Computed values

methylated a-SiO2 slab modeling SiOCH, bearing 2.8 Si-CH3 groups and 1.4 OH groups per nm², bis(ethylbenzene)molybdenum adsorbed, in-plane cell area 1.45 nm²; ωB97M-V//r2SCAN+rVV10 (remark: not checked against measurements; one patch of a glass that a learned potential made; the slab may have a lower form); adsorption energy of the intact molecule, negative when bound: -0.99 eV